crystal & symmetry & system & functional & remark & result \\
\hline
tetragonal Zr$_2$Si & I4/mcm & randomly distributed substitutional Si on Zr sites, defect-to-lattice-site ratio 6.2:100, corresponding to 9% of the zirconium positions & GGA-PBEsol & - & density 5.95 g/cm^3; ΔV/V$_0$ vs. the defect-free crystal with equal site count (uncertainty ≥ 0.5 percentage points) -2.1 % \\
solid Mg2(C9H20NSi)4 (C9H20NSi has SMILES C[Si](C)(C)[N-]C1CCCCC1) & - & molecular solid, space group: P$\bar{1}$, formula units per primitive cell: 1 & rev-vdW-DF2 & - & density 1.122 g/cm^3; lowest optical phonon frequency at q = 0 32 cm⁻¹ \\
Al3Sc & Pm-3m & randomly placed Ge atoms on Al sites, 12.0 per 100 lattice sites, or 16% of the Al sites & GGA-PBEsol & - & density 3.62 g/cm^3; ΔV/V$_0$ vs. the defect-free crystal with equal site count (uncertainty ≥ 0.5 percentage points) 0.0 % \\
monoclinic (P21/c) ZrO2 with La on 12.5% of the cation sites and W on 6.25% of the cation sites & - & stress-free, one quasi-random Zr26La4W2O64 cell & r2SCAN+rVV10 & the monoclinic phase is strongly distorted & density 6.114 g/cm^3; effective polar-mode frequency 267 cm⁻¹ \\
C-substituted m-phase HfO$_2$ (P21/c) with an anion-site C fraction of 1.56% and a compensating O-vacancy fraction of 1.56% & - & relaxed lattice, Hf$_{32}$CO$_{62}$ simulation cell & r2SCAN+rVV10 & - & density 10.121 g/cm^3; effective polar-mode frequency 348 cm⁻¹ \\
solid V(C13H19)2 (C13H19 has SMILES C=C(C)[CH-]C1=CCC2CC1C2(C)C) & - & molecular crystal, space group P212121, 8 formula units per primitive cell & rev-vdW-DF2 & - & density 1.242 g/cm^3; smallest unit cell dimension 12.014 Å; median(a, b, c) 14.930 Å; largest unit cell dimension 23.949 Å \\
cubic Cu & Fm$\bar{3}$m & randomly distributed substitutional Ta on Cu sites, 2.9 defects per 100 lattice sites & GGA-PBEsol & - & density 9.64 g/cm^3; ΔV/V$_0$ vs. the defect-free crystal with equal site count (uncertainty ≥ 0.5 percentage points) 2.3 % \\
orthorhombic TiSi$_2$ & Fddd & randomly distributed substitutional Re on Ti sites, defect-to-lattice-site ratio 2.9:100, corresponding to 9% of the titanium positions & GGA-PBEsol & - & density 4.69 g/cm^3; ΔV/V$_0$ vs. the defect-free crystal with equal site count (uncertainty ≥ 0.5 percentage points) -0.8 % \\